Al<sub>3</sub>GaIn<sub>3</sub>P<sub>7</sub> (space group Cm)
functional: r2SCANh
calculated largest energy gap near the Fermi level: 1.945 eV
calculated occupied-unoccupied gap: 1.945 eV

SrSnF6 (space group R-3), neutral Sn-on-Sr antisite, 32-atom cell
functional: HSE06
calculated largest energy gap near the Fermi level: 5.452 eV
calculated occupied-unoccupied gap: 5.452 eV